Computed values

Calculations on Li2Ga7 [Cm] with r2SCAN yield a theoretical density of 4.92 g/cm^3, an energy above the convex hull of competing phases of -28 meV/atom and an E_coh per atom of 2.79 eV atom⁻¹.

Calculations on Mo2O5 [I-4] with r2SCAN+U yield a theoretical density of 4.78 g/cm^3.

Calculations on LaTiRh [P4/nmm] with r2SCAN yield a theoretical density of 7.24 g/cm^3, an E_coh per atom of 5.27 eV atom⁻¹ and a DOS at the Fermi level of 1.096 per eV per atom.

With r2SCAN, we obtain for HfSi2O6 [C2/c] a theoretical density of 4.82 g/cm^3, an energy above the convex hull of competing phases of 53 meV/atom and an E_coh per atom of 6.89 eV atom⁻¹.

Calculations on Cr2GaC [P63/mmc] with r2SCAN yield a theoretical density of 6.50 g/cm^3, an energy above the convex hull of competing phases of -36 meV/atom, an E_coh per atom of 4.46 eV atom⁻¹ and a DOS at the Fermi level of 0.37 per eV per atom. In the lab, it shows a density of 6.81 g/cm³ (theoretical density from lattice parameters).

Calculations on CoNbO4 [C2/m] with r2SCAN yield a theoretical density of 5.10 g/cm^3, an energy above the convex hull of competing phases of 38 meV/atom and an E_coh per atom of 5.95 eV atom⁻¹.

With r2SCAN+rVV10, we obtain for AgHg2BSe4 [I-4] a theoretical density of 7.31 g/cm^3, an energy above the convex hull of competing phases of 49 meV/atom and an E_coh per atom of 2.88 eV atom⁻¹.

Calculations on LaRhHg [P-62m] with r2SCAN yield a theoretical density of 10.69 g/cm^3, an energy above the convex hull of competing phases of 20 meV/atom, an E_coh per atom of 3.95 eV atom⁻¹ and a DOS at the Fermi level of 0.54 per eV per atom.

Calculations on La2C2F [C2/m] with r2SCAN+rVV10 yield a theoretical density of 6.18 g/cm^3, an energy above the convex hull of competing phases of 8 meV/atom, an E_coh per atom of 6.42 eV atom⁻¹ and a DOS at the Fermi level of 0.33 per eV per atom.

With r2SCAN+rVV10, we obtain for chalcopyrite CuBS2 a theoretical density of 4.12 g/cm^3, an energy above the convex hull of competing phases of -23 meV/atom and an E_coh per atom of 4.61 eV atom⁻¹.

With r2SCAN, we obtain for Mn2FeGa3 [P4/mmm] a theoretical density of 7.58 g/cm^3, an energy above the convex hull of competing phases of 26 meV/atom, an E_coh per atom of 3.45 eV atom⁻¹ and a DOS at the Fermi level of 0.46 per eV per atom.

Calculations on L10 TiGa [P4/mmm] with r2SCAN yield a theoretical density of 6.33 g/cm^3, an E_coh per atom of 4.29 eV atom⁻¹ and a DOS at the Fermi level of 0.611 per eV per atom.

With r2SCAN, we obtain for SrCuZn2Ge [I4mm] a theoretical density of 6.16 g/cm^3, an E_coh per atom of 2.83 eV atom⁻¹ and a DOS at the Fermi level of 0.309 per eV per atom.

Calculations on LiCa4B3N6 [Im-3m] with r2SCAN yield a theoretical density of 2.65 g/cm^3, an energy above the convex hull of competing phases of -41 meV/atom and an E_coh per atom of 5.43 eV atom⁻¹. Experiment gives it a density of 2.615 g/cm³ (cubic, X-ray density).

With r2SCAN, we obtain for Ag3Sb [Pmmn] a theoretical density of 9.50 g/cm^3, an energy above the convex hull of competing phases of 44 meV/atom, an E_coh per atom of 2.74 eV atom⁻¹ and a DOS at the Fermi level of 0.20 per eV per atom. Experimentally, Ag3Sb (dyscrasite, Pmm2) has a density of 9.74 g/cm³.

With r2SCAN, we obtain for LaZnSbO [P4/nmm] a theoretical density of 6.62 g/cm^3, an energy above the convex hull of competing phases of -70 meV/atom and an E_coh per atom of 4.64 eV atom⁻¹.

Calculations on YCuI [P-3m1] with r2SCAN+rVV10 yield a theoretical density of 5.63 g/cm^3, an energy above the convex hull of competing phases of -15 meV/atom, an E_coh per atom of 4.19 eV atom⁻¹ and a DOS at the Fermi level of 0.56 per eV per atom.

Calculations on A-site-ordered perovskite SrCu3Ru4O12 with r2SCAN yield a theoretical density of 7.04 g/cm^3, an energy above the convex hull of competing phases of -1 meV/atom, an E_coh per atom of 4.92 eV atom⁻¹ and a DOS at the Fermi level of 0.31 per eV per atom.

Calculations on anti-post-perovskite V3PN with r2SCAN yield a theoretical density of 5.99 g/cm^3, an energy above the convex hull of competing phases of 17 meV/atom, an E_coh per atom of 5.49 eV atom⁻¹ and a DOS at the Fermi level of 0.63 per eV per atom.

Calculations on Hf4C2O [C2/m] with r2SCAN yield a theoretical density of 12.89 g/cm^3, an energy above the convex hull of competing phases of 77 meV/atom, an E_coh per atom of 7.62 eV atom⁻¹ and a DOS at the Fermi level of 0.34 per eV per atom.

Calculations on Mo2Ni3Si [P63/mmc] with r2SCAN yield a theoretical density of 9.11 g/cm^3, an energy above the convex hull of competing phases of 7 meV/atom, an E_coh per atom of 5.33 eV atom⁻¹ and a DOS at the Fermi level of 0.72 per eV per atom.

Calculations on Ca3Ni7B2 [R-3m] with r2SCAN yield a theoretical density of 5.79 g/cm^3, an energy above the convex hull of competing phases of -30 meV/atom, an E_coh per atom of 4.58 eV atom⁻¹ and a DOS at the Fermi level of 0.21 per eV per atom.

Calculations on MnFe2Ga3 [Cmmm] with r2SCAN yield a theoretical density of 7.86 g/cm^3, an energy above the convex hull of competing phases of 9 meV/atom, an E_coh per atom of 3.67 eV atom⁻¹ and a DOS at the Fermi level of 0.43 per eV per atom.

Calculations on YHf3N4 [Cmmm] with r2SCAN yield a theoretical density of 11.58 g/cm^3, an energy above the convex hull of competing phases of 40 meV/atom, an E_coh per atom of 7.20 eV atom⁻¹ and a DOS at the Fermi level of 0.26 per eV per atom.

With r2SCAN, we obtain for Ti8Nb [I4/mmm] a theoretical density of 5.04 g/cm^3, an energy above the convex hull of competing phases of 94 meV/atom, an E_coh per atom of 4.78 eV atom⁻¹ and a DOS at the Fermi level of 1.50 per eV per atom.

Calculations on LiSiB [F-43m] with r2SCAN yield a theoretical density of 2.28 g/cm^3 and an E_coh per atom of 3.91 eV atom⁻¹.

Calculations on YIn2Pb [P4/mmm] with revTPSS yield a theoretical density of 8.67 g/cm^3 and a DOS at the Fermi level of 0.43 per eV per atom.

Calculations on Ca3V2O7 [P21] with r2SCAN+U yield a theoretical density of 4.01 g/cm^3.

Calculations on MnPd5 [P-62m] with r2SCAN yield a theoretical density of 10.86 g/cm^3, an energy above the convex hull of competing phases of 30 meV/atom, an E_coh per atom of 4.19 eV atom⁻¹ and a DOS at the Fermi level of 0.76 per eV per atom.

Calculations on CoSi2 [I4/mcm] with r2SCAN yield a theoretical density of 5.39 g/cm^3, an energy above the convex hull of competing phases of 198 meV/atom, an E_coh per atom of 4.89 eV atom⁻¹ and a DOS at the Fermi level of 0.33 per eV per atom. In experiments on CoSi2 (Fm-3m), the density is 4.96 g/cm³ (X-ray) and the cohesive energy is 341.1 kcal/mol (latent heat of sublimation).

With r2SCAN+U, we obtain for Cs2Cu3NiF10 [P-1] a theoretical density of 4.78 g/cm^3 and an energy above the convex hull of competing phases of 0 meV/atom.

Calculations on V5Cr [P-3m1] with r2SCAN yield a theoretical density of 6.42 g/cm^3, an E_coh per atom of 4.46 eV atom⁻¹ and a DOS at the Fermi level of 1.14 per eV per atom.